PBE0-D3(BJ)//ωB97X-D3(BJ) predicts that the gas-phase ion-pair formation e⁻ + SiF(NMe2) → SiF⁻ + NMe2⁺ (rearranged) + e⁻ (remark: not checked against measurements) has a 0 K thermochemical threshold energy of 8.97 eV.
r²SCAN ΔSCF predicts that the nearest metal to an H on metal at an O vacancy holding one H (charge -1; with two electrons trapped on metals) in amorphous In-Ga-Zn-O (In:Ga:Zn = 1:4:1) (remark: not checked against measurements; a learned potential made the glass; without the cell's charged background, about 0.2 eV higher per unit of positive charge; some sites may ionize in a larger cell; some sites include a lasting rearrangement of the glass; most sites are probably less stable than at charge +1) has a Ga 2p XPS binding-energy shift from the element's average in the defect-free film (mean over 19 Ga-occupied sites) of -0.26 eV, a lowest Ga 2p binding energy shift among 19 Ga sites with respect to the Ga average in the defect-free film of -0.74 eV, a ΔBE(Ga 2p) relative to the Ga mean in the defect-free film (max of 19 Ga sites) of 0.34 eV, an average Ga 2p binding energy of the 13 sites bonded to 3 O and 1 H minus the average for Ga in the defect-free film of -0.22 eV, an average Ga 2p binding energy of the 6 sites bonded to 4 O and 1 H minus the average for Ga in the defect-free film of -0.34 eV and a Zn 2p XPS binding-energy shift from the element's average in the defect-free film (mean over 6 Zn-occupied sites) of 0.02 eV.
hybrid DFT (HSE06) predicts that near-interfacial arsenic vacancy in the HfO2/GaAs(110) system (5.0 Å into the GaAs from interface 1, the upper (110) face of GaAs against HfO2, site bonded to 4 Ga) (remark: one site in one model; this method missed its lab check) has a (+1/-1) charge transition level above the VBM of GaAs of 0.75 eV, an energy from the +1/-1 defect transition level up to the GaAs CBM of 0.50 eV, a defect level (+1/-1) above EV of a-HfO2 of 4.18 eV and a conduction band minimum of amorphous HfO2 minus the (+1/-1) charge transition level of 1.38 eV.
hybrid DFT (HSE06) predicts that H interstitial near the amorphous La2O3/amorphous HfO2 interface (6.3 Å from interface 2 in a-La2O3, bonded to 1 O for q = +1 and to 4 La for q = -1) (remark: one site in one model; shallow levels aren't counted; its depth differs with its charge) has a stable charge state at the a-La2O3 VBM of 1 e and a stable charge q with the Fermi energy at the amorphous La2O3 conduction-band edge of -1 e.